Crystal & Case & Method & Remark & Excess specific resistance relative to the clean boundary [fΩ m²] & RA [fΩ m²] & Mean electron reflectivity [%] & Area-normalized Landauer conductance [×10¹⁵ S/m²] \\
\hline
F at the Σ9 (221)[1-10] symmetric tilt grain boundary in bcc Mo & interstitial, 1.12 solute atoms per nm² & PBEsol + Landauer transport & the same calculation in r2SCAN missed its lab check on pure metals' clean boundaries; may not be converged & 0.001 & 0.847 & 51.2 & 0.6041 \\